Crystal & System & Method & Remark & Result \\
\hline
gas-phase protolytic ligand exchange between TiF4 and CH3CH(CH3)OH forming Ti(CH3CH(CH3)O)F3 and HF & - & transition-state theory with Eckart tunneling on r²SCAN-D4//ωB97X-D3(BJ) & the same calculation in ωB97M-V missed its lab check on rates & log10 of the rate constant in cm³ molecule⁻¹ s⁻¹ (100 °C, high-pressure limit) -15.4; log10 of the rate constant in cm³ molecule⁻¹ s⁻¹ (200 °C, high-pressure limit) -15.3; log10 of the rate constant in cm³ molecule⁻¹ s⁻¹ (300 °C, high-pressure limit) -15.2; log10 of the rate constant in cm³ molecule⁻¹ s⁻¹ (400 °C, high-pressure limit) -15.1 \\
HfCl4 + Zn(C2H5)2 → Hf(C2H5)Cl3 + Zn(C2H5)Cl (gas-phase ligand exchange) & - & transition-state theory with Eckart tunneling on PW6B95-D3(BJ)//ωB97X-D3(BJ) & not checked against measurements; part of the path wasn't followed, so the barrier may be higher; overstated, as the saddle lies below the reactants & log10 of the rate constant in cm³ molecule⁻¹ s⁻¹ (100 °C, high-pressure limit) -12.1; log10 of the rate constant in cm³ molecule⁻¹ s⁻¹ (200 °C, high-pressure limit) -12.7; log10 of the rate constant in cm³ molecule⁻¹ s⁻¹ (300 °C, high-pressure limit) -13.2; log10 of the rate constant in cm³ molecule⁻¹ s⁻¹ (400 °C, high-pressure limit) -13.5 \\
MoO2F2 + SiH2Cl2 → MoH(O)2F + SiHCl2F (gas-phase ligand exchange) & - & transition-state theory with Eckart tunneling on PW6B95-D3(BJ)//ωB97X-D3(BJ) & not checked against measurements & log10 of the rate constant in cm³ molecule⁻¹ s⁻¹ (100 °C, high-pressure limit) -23.5; log10 of the rate constant in cm³ molecule⁻¹ s⁻¹ (200 °C, high-pressure limit) -21.7; log10 of the rate constant in cm³ molecule⁻¹ s⁻¹ (300 °C, high-pressure limit) -20.6; log10 of the rate constant in cm³ molecule⁻¹ s⁻¹ (400 °C, high-pressure limit) -19.7 \\
gas-phase oxidative addition Ir(MeCp) + CH3OH → IrH(CH3O)(MeCp) & - & transition-state theory with Eckart tunneling on PBE0-D3(BJ)//ωB97X-D3(BJ) & the same calculation in ωB97M-V missed its lab check on rates; needs a change of spin, so may be far slower; overstated, as the saddle lies below the reactants; may be far slower at low pressure; strong spin-orbit coupling is left out & log10 of the rate constant in cm³ molecule⁻¹ s⁻¹ (100 °C, singlet path, high-pressure limit) -9.4; log10 of the rate constant in cm³ molecule⁻¹ s⁻¹ (200 °C, singlet path, high-pressure limit) -9.4; log10 of the rate constant in cm³ molecule⁻¹ s⁻¹ (300 °C, singlet path, high-pressure limit) -9.5; log10 of the rate constant in cm³ molecule⁻¹ s⁻¹ (400 °C, singlet path, high-pressure limit) -10.1 \\
the gas-phase ligand exchange Si(CH3)3(N(CH3)2) + AlCl3 → SiCl(CH3)2(N(CH3)2) + Al(CH3)Cl2 & - & transition-state theory with Eckart tunneling on r²SCAN-D4//ωB97X-D3(BJ) & not checked against measurements; the pair may be trapped as a complex & log10 of the rate constant in cm³ molecule⁻¹ s⁻¹ (100 °C, high-pressure limit) -23.6; log10 of the rate constant in cm³ molecule⁻¹ s⁻¹ (200 °C, high-pressure limit) -21.9; log10 of the rate constant in cm³ molecule⁻¹ s⁻¹ (300 °C, high-pressure limit) -20.8; log10 of the rate constant in cm³ molecule⁻¹ s⁻¹ (400 °C, high-pressure limit) -19.9 \\
abstraction reaction BCl3 + SiCl3 → BCl2 + SiCl4 in the gas phase & - & transition-state theory with Eckart tunneling on r²SCAN-D4//ωB97X-D3(BJ) & - & log10 of the rate constant in cm³ molecule⁻¹ s⁻¹ (100 °C, high-pressure limit) -22.1; log10 of the rate constant in cm³ molecule⁻¹ s⁻¹ (200 °C, high-pressure limit) -20.5; log10 of the rate constant in cm³ molecule⁻¹ s⁻¹ (300 °C, high-pressure limit) -19.5; log10 of the rate constant in cm³ molecule⁻¹ s⁻¹ (400 °C, high-pressure limit) -18.7 \\
reaction of SiCl4 with H2O to form SiCl3OH and HCl in the gas phase & - & transition-state theory with Eckart tunneling on CCSD(T)//ωB97X-D3(BJ) & the same calculation in ωB97M-V missed its lab check on rates & log10 of the rate constant in cm³ molecule⁻¹ s⁻¹ (100 °C, high-pressure limit) -26.8; log10 of the rate constant in cm³ molecule⁻¹ s⁻¹ (200 °C, high-pressure limit) -23.8; log10 of the rate constant in cm³ molecule⁻¹ s⁻¹ (300 °C, high-pressure limit) -21.8; log10 of the rate constant in cm³ molecule⁻¹ s⁻¹ (400 °C, high-pressure limit) -20.4 \\
abstraction reaction RuCl4 + SiH3 → RuCl3 + SiH3Cl in the gas phase & - & transition-state theory with Eckart tunneling on PW6B95-D3(BJ)//ωB97X-D3(BJ) & not checked against measurements; in ωB97M-V at 300 °C it's limited by collisions, so only an upper bound; a ground state's spin is unsure; needs a change of spin, so may be far slower; overstated, as the saddle lies below the reactants & log10 of the rate constant in cm³ molecule⁻¹ s⁻¹ (100 °C, quartet path, high-pressure limit) -9.4; log10 of the rate constant in cm³ molecule⁻¹ s⁻¹ (200 °C, quartet path, high-pressure limit) -9.3; log10 of the rate constant in cm³ molecule⁻¹ s⁻¹ (300 °C, quartet path, high-pressure limit) -9.3; log10 of the rate constant in cm³ molecule⁻¹ s⁻¹ (400 °C, quartet path, high-pressure limit) -9.2 \\
Si(CH3)4 + BH3 → SiH(CH3)3 + BH2CH3 (gas-phase ligand exchange) & - & transition-state theory with Eckart tunneling on CCSD(T)//ωB97X-D3(BJ) & not checked against measurements & log10 of the rate constant in cm³ molecule⁻¹ s⁻¹ (100 °C, high-pressure limit) -22.3; log10 of the rate constant in cm³ molecule⁻¹ s⁻¹ (200 °C, high-pressure limit) -20.4; log10 of the rate constant in cm³ molecule⁻¹ s⁻¹ (300 °C, high-pressure limit) -19.2; log10 of the rate constant in cm³ molecule⁻¹ s⁻¹ (400 °C, high-pressure limit) -18.3 \\
gas-phase abstraction Ru(PhEt)(chd) + OH → Ru(cyclo[CH2CHCHCHCHCH])(PhEt) + H2O & PhEt: ethylbenzene, chd: 1,3-cyclohexadiene & transition-state theory with Eckart tunneling on PBE0-D3(BJ)//ωB97X-D3(BJ) & not checked against measurements; in ωB97M-V at 300 °C it's limited by collisions, so only an upper bound; part of the path wasn't followed, so the barrier may be higher; overstated, as the saddle lies below the reactants & log10 of the rate constant in cm³ molecule⁻¹ s⁻¹ (100 °C, high-pressure limit) -9.3; log10 of the rate constant in cm³ molecule⁻¹ s⁻¹ (200 °C, high-pressure limit) -9.2; log10 of the rate constant in cm³ molecule⁻¹ s⁻¹ (300 °C, high-pressure limit) -9.2; log10 of the rate constant in cm³ molecule⁻¹ s⁻¹ (400 °C, high-pressure limit) -9.2 \\
the gas-phase addition Ta((CH3)3CN)(N(CH3)2)3 + CH3OH → Ta((CH3)3CNH)(N(CH3)2)3(CH3O) & - & transition-state theory with Eckart tunneling on r²SCAN-D4//ωB97X-D3(BJ) & not checked against measurements; may be far slower at low pressure & log10 of the rate constant in cm³ molecule⁻¹ s⁻¹ (100 °C, high-pressure limit) -13.7; log10 of the rate constant in cm³ molecule⁻¹ s⁻¹ (200 °C, high-pressure limit) -13.8; log10 of the rate constant in cm³ molecule⁻¹ s⁻¹ (300 °C, high-pressure limit) -13.9; log10 of the rate constant in cm³ molecule⁻¹ s⁻¹ (400 °C, high-pressure limit) -13.9 \\
gas-phase oxidative addition Ru(dmbd)(CO)2 + Si2H6 → Ru(SiH3)2(dmbd)(CO)2 & dmbd: 2,3-dimethylbutadiene & transition-state theory with Eckart tunneling on PW6B95-D3(BJ)//ωB97X-D3(BJ) & the same calculation in ωB97M-V missed its lab check on rates; overstated, as the saddle lies below the reactants; may be far slower at low pressure; another path may be far faster & log10 of the rate constant in cm³ molecule⁻¹ s⁻¹ (100 °C, high-pressure limit) -12.0; log10 of the rate constant in cm³ molecule⁻¹ s⁻¹ (200 °C, high-pressure limit) -12.7; log10 of the rate constant in cm³ molecule⁻¹ s⁻¹ (300 °C, high-pressure limit) -13.2; log10 of the rate constant in cm³ molecule⁻¹ s⁻¹ (400 °C, high-pressure limit) -13.4 \\
reaction of SiHCl3 with H2O2 to form SiCl3OOH and H2 in the gas phase & - & transition-state theory with Eckart tunneling on r²SCAN-D4//ωB97X-D3(BJ) & the same calculation in ωB97M-V missed its lab check on rates & log10 of the rate constant in cm³ molecule⁻¹ s⁻¹ (100 °C, high-pressure limit) -30.0; log10 of the rate constant in cm³ molecule⁻¹ s⁻¹ (200 °C, high-pressure limit) -26.8; log10 of the rate constant in cm³ molecule⁻¹ s⁻¹ (300 °C, high-pressure limit) -24.6; log10 of the rate constant in cm³ molecule⁻¹ s⁻¹ (400 °C, high-pressure limit) -23.0 \\
gas-phase reaction Mo(MeCp)(CO)(NO) + Si(NH2)4 → MoH(NHSi(NH2)3)(MeCp)(CO)(NO) & second reactant: a molecular model of an amino group; surface modeled: silicon nitride & transition-state theory with Eckart tunneling on PW6B95-D3(BJ)//ωB97X-D3(BJ) & not checked against measurements; the pair may be trapped as a complex & log10 of the rate constant in cm³ molecule⁻¹ s⁻¹ (100 °C, high-pressure limit) -14.8; log10 of the rate constant in cm³ molecule⁻¹ s⁻¹ (200 °C, high-pressure limit) -14.9; log10 of the rate constant in cm³ molecule⁻¹ s⁻¹ (300 °C, high-pressure limit) -14.9; log10 of the rate constant in cm³ molecule⁻¹ s⁻¹ (400 °C, high-pressure limit) -14.9 \\
the gas-phase ligand exchange SiH2Cl2 + AlCl3 → SiHCl3 + AlHCl2 & - & transition-state theory with Eckart tunneling on r²SCAN-D4//ωB97X-D3(BJ) & not checked against measurements & log10 of the rate constant in cm³ molecule⁻¹ s⁻¹ (100 °C, high-pressure limit) -23.4; log10 of the rate constant in cm³ molecule⁻¹ s⁻¹ (200 °C, high-pressure limit) -21.7; log10 of the rate constant in cm³ molecule⁻¹ s⁻¹ (300 °C, high-pressure limit) -20.5; log10 of the rate constant in cm³ molecule⁻¹ s⁻¹ (400 °C, high-pressure limit) -19.6 \\
reaction of WOCl4 with CH3OH to form WO(CH3O)Cl3 and HCl in the gas phase & - & transition-state theory with Eckart tunneling on ωB97M-V//ωB97X-D3(BJ) & this method missed its lab check on rates & log10 of the rate constant in cm³ molecule⁻¹ s⁻¹ (100 °C, high-pressure limit) -13.8; log10 of the rate constant in cm³ molecule⁻¹ s⁻¹ (200 °C, high-pressure limit) -13.9; log10 of the rate constant in cm³ molecule⁻¹ s⁻¹ (300 °C, high-pressure limit) -13.9; log10 of the rate constant in cm³ molecule⁻¹ s⁻¹ (400 °C, high-pressure limit) -13.8 \\
reaction of WCl6 with HCOOH to form W(HCOO)Cl5 and HCl in the gas phase & - & transition-state theory with Eckart tunneling on CCSD(T)//ωB97X-D3(BJ) & the same calculation in ωB97M-V missed its lab check on rates; part of the path wasn't followed, so the barrier may be higher; its basis overbinds saddles with such heavy atoms, so the barrier is probably too low & log10 of the rate constant in cm³ molecule⁻¹ s⁻¹ (100 °C, high-pressure limit) -27.5; log10 of the rate constant in cm³ molecule⁻¹ s⁻¹ (200 °C, high-pressure limit) -24.7; log10 of the rate constant in cm³ molecule⁻¹ s⁻¹ (300 °C, high-pressure limit) -22.8; log10 of the rate constant in cm³ molecule⁻¹ s⁻¹ (400 °C, high-pressure limit) -21.4 \\
reaction of MoO2I2 with CH3OH to form MoO2(CH3O)I and HI in the gas phase & - & transition-state theory with Eckart tunneling on CCSD(T)//ωB97X-D3(BJ) & the same calculation in ωB97M-V missed its lab check on rates; its basis overbinds saddles with such heavy atoms, so the barrier is probably too low & log10 of the rate constant in cm³ molecule⁻¹ s⁻¹ (100 °C, high-pressure limit) -20.3; log10 of the rate constant in cm³ molecule⁻¹ s⁻¹ (200 °C, high-pressure limit) -19.1; log10 of the rate constant in cm³ molecule⁻¹ s⁻¹ (300 °C, high-pressure limit) -18.2; log10 of the rate constant in cm³ molecule⁻¹ s⁻¹ (400 °C, high-pressure limit) -17.6 \\
oxidative addition Ni(PF3)3(g) + HCl(g) → NiHCl(PF3)3(g) & - & transition-state theory with Eckart tunneling on PBE0-D3(BJ)//ωB97X-D3(BJ) & the same calculation in ωB97M-V missed its lab check on rates; may be far slower at low pressure & log10 of the rate constant in cm³ molecule⁻¹ s⁻¹ (100 °C, high-pressure limit) -14.1; log10 of the rate constant in cm³ molecule⁻¹ s⁻¹ (200 °C, high-pressure limit) -14.0; log10 of the rate constant in cm³ molecule⁻¹ s⁻¹ (300 °C, high-pressure limit) -13.9; log10 of the rate constant in cm³ molecule⁻¹ s⁻¹ (400 °C, high-pressure limit) -13.8 \\
oxidative addition Ru(CH2CHCHCH2)(CO)2(g) + SiH2Cl2(g) → Ru(CH2CHCHCH2)(SiH2Cl)Cl(CO)2(g) & - & transition-state theory with Eckart tunneling on ωB97M-V//ωB97X-D3(BJ) & this method missed its lab check on rates; overstated, as the saddle lies below the reactants; may be far slower at low pressure & log10 of the rate constant in cm³ molecule⁻¹ s⁻¹ (100 °C, high-pressure limit) -14.5; log10 of the rate constant in cm³ molecule⁻¹ s⁻¹ (200 °C, high-pressure limit) -14.8; log10 of the rate constant in cm³ molecule⁻¹ s⁻¹ (300 °C, high-pressure limit) -15.0; log10 of the rate constant in cm³ molecule⁻¹ s⁻¹ (400 °C, high-pressure limit) -15.1 \\
gas-phase reaction MoOCl4 + cyclo[OSiH2OSiH2] → MoO(OSiH2OSiH2Cl)Cl3 & second reactant: a molecular model of a siloxane ring of two Si; surface modeled: silica & transition-state theory with Eckart tunneling on CCSD(T)//ωB97X-D3(BJ) & not checked against measurements; overstated, as the saddle lies below the reactants; its basis overbinds saddles with such heavy atoms, so the barrier is probably too low & log10 of the rate constant in cm³ molecule⁻¹ s⁻¹ (100 °C, high-pressure limit) -11.5; log10 of the rate constant in cm³ molecule⁻¹ s⁻¹ (200 °C, high-pressure limit) -12.2; log10 of the rate constant in cm³ molecule⁻¹ s⁻¹ (300 °C, high-pressure limit) -12.5; log10 of the rate constant in cm³ molecule⁻¹ s⁻¹ (400 °C, high-pressure limit) -12.8 \\
gas-phase reaction Hf(N(CH3)2)3Cp + SiH(NH2)3 → HfH(N(CH3)2)2Cp + Si(NH2)3(N(CH3)2) & second reactant: a molecular model of a hydride on nitride; surface modeled: silicon nitride & transition-state theory with Eckart tunneling on PBE0-D3(BJ)//ωB97X-D3(BJ) & not checked against measurements & log10 of the rate constant in cm³ molecule⁻¹ s⁻¹ (100 °C, high-pressure limit) -22.6; log10 of the rate constant in cm³ molecule⁻¹ s⁻¹ (200 °C, high-pressure limit) -21.6; log10 of the rate constant in cm³ molecule⁻¹ s⁻¹ (300 °C, high-pressure limit) -20.9; log10 of the rate constant in cm³ molecule⁻¹ s⁻¹ (400 °C, high-pressure limit) -20.4 \\
gas-phase abstraction Ni(tmeda)Cl2 + CH3 → Ni(tmeda)Cl + CH3Cl & tmeda: tetramethylethylenediamine & transition-state theory with Eckart tunneling on PW6B95-D3(BJ)//ωB97X-D3(BJ) & not checked against measurements; spin-contaminated; a far lower saddle may exist & log10 of the rate constant in cm³ molecule⁻¹ s⁻¹ (100 °C, high-pressure limit) -21.6; log10 of the rate constant in cm³ molecule⁻¹ s⁻¹ (200 °C, high-pressure limit) -20.0; log10 of the rate constant in cm³ molecule⁻¹ s⁻¹ (300 °C, high-pressure limit) -18.9; log10 of the rate constant in cm³ molecule⁻¹ s⁻¹ (400 °C, high-pressure limit) -18.1 \\
gas-phase abstraction MoH2Cp2 + O → MoHCp2 + OH & - & transition-state theory with Eckart tunneling on PW6B95-D3(BJ)//ωB97X-D3(BJ) & not checked against measurements; in ωB97M-V at 300 °C it's limited by collisions, so only an upper bound; overstated, as the saddle lies below the reactants; the pair may be trapped as a complex & log10 of the rate constant in cm³ molecule⁻¹ s⁻¹ (100 °C, high-pressure limit) -9.2; log10 of the rate constant in cm³ molecule⁻¹ s⁻¹ (200 °C, high-pressure limit) -9.2; log10 of the rate constant in cm³ molecule⁻¹ s⁻¹ (300 °C, high-pressure limit) -9.2; log10 of the rate constant in cm³ molecule⁻¹ s⁻¹ (400 °C, high-pressure limit) -9.1 \\
gas-phase reaction MoOF4 + cyclo[NHSiH2NHSiH2] → Mo(cyclo[NSiH2NHSiH2])(OH)F4 & second reactant: a molecular model of a silazane ring of two Si; surface modeled: silicon nitride & transition-state theory with Eckart tunneling on PW6B95-D3(BJ)//ωB97X-D3(BJ) & not checked against measurements; a structure keeps a stray imaginary mode & log10 of the rate constant in cm³ molecule⁻¹ s⁻¹ (100 °C, high-pressure limit) -33.5; log10 of the rate constant in cm³ molecule⁻¹ s⁻¹ (200 °C, high-pressure limit) -29.7; log10 of the rate constant in cm³ molecule⁻¹ s⁻¹ (300 °C, high-pressure limit) -27.1; log10 of the rate constant in cm³ molecule⁻¹ s⁻¹ (400 °C, high-pressure limit) -25.3 \\
gas-phase reaction C6H5NH2 + Si(OH)(OSiH3)3 → H2O + Si(OSiH3)3(NHC6H5) & second reactant: a molecular model of a lone silanol; surface modeled: silica & transition-state theory with Eckart tunneling on PBE0-D3(BJ)//ωB97X-D3(BJ) & not checked against measurements & log10 of the rate constant in cm³ molecule⁻¹ s⁻¹ (100 °C, high-pressure limit) -32.6; log10 of the rate constant in cm³ molecule⁻¹ s⁻¹ (200 °C, high-pressure limit) -29.6; log10 of the rate constant in cm³ molecule⁻¹ s⁻¹ (300 °C, high-pressure limit) -27.5; log10 of the rate constant in cm³ molecule⁻¹ s⁻¹ (400 °C, high-pressure limit) -26.0 \\
gas-phase oxygen atom transfer reaction RuO4 + CO → RuO3 + CO2 & - & transition-state theory with Eckart tunneling on PBE0-D3(BJ)//ωB97X-D3(BJ) & the same calculation in ωB97M-V missed its lab check on rates; spin-contaminated; a far lower saddle may exist & log10 of the rate constant in cm³ molecule⁻¹ s⁻¹ (100 °C, high-pressure limit) -24.6; log10 of the rate constant in cm³ molecule⁻¹ s⁻¹ (200 °C, high-pressure limit) -22.0; log10 of the rate constant in cm³ molecule⁻¹ s⁻¹ (300 °C, high-pressure limit) -20.2; log10 of the rate constant in cm³ molecule⁻¹ s⁻¹ (400 °C, high-pressure limit) -18.9 \\
the gas-phase oxygen transfer OsO4 + CO → OsO3 + CO2 & - & transition-state theory with Eckart tunneling on r²SCAN-D4//ωB97X-D3(BJ) & the same calculation in ωB97M-V missed its lab check on rates; spin-contaminated & log10 of the rate constant in cm³ molecule⁻¹ s⁻¹ (100 °C, high-pressure limit) -29.4; log10 of the rate constant in cm³ molecule⁻¹ s⁻¹ (200 °C, high-pressure limit) -25.8; log10 of the rate constant in cm³ molecule⁻¹ s⁻¹ (300 °C, high-pressure limit) -23.4; log10 of the rate constant in cm³ molecule⁻¹ s⁻¹ (400 °C, high-pressure limit) -21.7 \\
the gas-phase ligand exchange WF6 + BCl3 → WClF5 + BCl2F & - & transition-state theory with Eckart tunneling on PBE0-D3(BJ)//ωB97X-D3(BJ) & not checked against measurements & log10 of the rate constant in cm³ molecule⁻¹ s⁻¹ (100 °C, high-pressure limit) -25.5; log10 of the rate constant in cm³ molecule⁻¹ s⁻¹ (200 °C, high-pressure limit) -23.0; log10 of the rate constant in cm³ molecule⁻¹ s⁻¹ (300 °C, high-pressure limit) -21.4; log10 of the rate constant in cm³ molecule⁻¹ s⁻¹ (400 °C, high-pressure limit) -20.2 \\
homogeneous gas reaction RuO4 + SiH4 → RuO2(SiH3O)(OH) (addition route) & - & transition-state theory with Eckart tunneling on PW6B95-D3(BJ)//ωB97X-D3(BJ) & not checked against measurements; may be far slower at low pressure & log10 of the rate constant in cm³ molecule⁻¹ s⁻¹ (100 °C, high-pressure limit) -16.1; log10 of the rate constant in cm³ molecule⁻¹ s⁻¹ (200 °C, high-pressure limit) -15.3; log10 of the rate constant in cm³ molecule⁻¹ s⁻¹ (300 °C, high-pressure limit) -14.7; log10 of the rate constant in cm³ molecule⁻¹ s⁻¹ (400 °C, high-pressure limit) -14.3 \\
the gas-phase reaction HN(CH3)2 + cyclo[NHSiH2NHSiH2] → CH3N(CH3)SiH2NHSiH2NH2 & second reactant: a molecular model of a silazane ring of two Si; surface modeled: silicon nitride & transition-state theory with Eckart tunneling on CCSD(T)//ωB97X-D3(BJ) & not checked against measurements; a structure keeps a stray imaginary mode & log10 of the rate constant in cm³ molecule⁻¹ s⁻¹ (100 °C, high-pressure limit) -19.7; log10 of the rate constant in cm³ molecule⁻¹ s⁻¹ (200 °C, high-pressure limit) -18.6; log10 of the rate constant in cm³ molecule⁻¹ s⁻¹ (300 °C, high-pressure limit) -17.8; log10 of the rate constant in cm³ molecule⁻¹ s⁻¹ (400 °C, high-pressure limit) -17.3 \\
reaction of Al(CH3)3 with HCl to form Al(CH3)2Cl and CH4 in the gas phase & - & transition-state theory with Eckart tunneling on r²SCAN-D4//ωB97X-D3(BJ) & the same calculation in ωB97M-V missed its lab check on rates; overstated, as the saddle lies below the reactants & log10 of the rate constant in cm³ molecule⁻¹ s⁻¹ (100 °C, high-pressure limit) -10.5; log10 of the rate constant in cm³ molecule⁻¹ s⁻¹ (200 °C, high-pressure limit) -10.9; log10 of the rate constant in cm³ molecule⁻¹ s⁻¹ (300 °C, high-pressure limit) -11.2; log10 of the rate constant in cm³ molecule⁻¹ s⁻¹ (400 °C, high-pressure limit) -11.4 \\